DFT results

Compound	Space group	Method	Bulk modulus [GPa]	expt.
cubic WO3	-	DFT (LDA)	261	WO3 (P21/c): bulk modulus 27 GPa
rhombohedral ordered AlSe0.5S0.5	R3m	PBEsol+D3(BJ)	38	-
trigonal ordered Zr0.5Ti0.5S2	P-3m1	optB88-vdW	42	-
trigonal magnesium cadmium zinc oxide MgCd2ZnO4	P3m1	DFT-PBEsol	112	-
trigonal copper indium gallium oxide Cu2InGaO4	P-3m1	DFT-PBE	130	-
monoclinic ordered Sn0.125Si0.875C	Pm	DFT-PBEsol	208	-
rhombohedral lithium vanadium bismuth oxide Li2VBiO6	R3	PET-OMAD-S+D3(BJ) (machine-learned potential)	80	-
CuAu-type In0.5Ga0.5P	-	GFN1-xTB (tight binding)	72	-
tetragonal vanadium tantalum carbide V4TaC5	I4/mmm	MACE-MPA-0 (machine-learned potential)	323	-
c-BN	-	PET-MAD-S 1.6 (machine-learned potential)	363	bulk modulus 369 GPa (cubic)
monoclinic Hf3Mo3CN5	P2/m	PET-MAD-S 1.6 (machine-learned potential)	251	-
trigonal Sn2Si4C3Ge3	P3m1	PET-OMAD-S (machine-learned potential)	102	-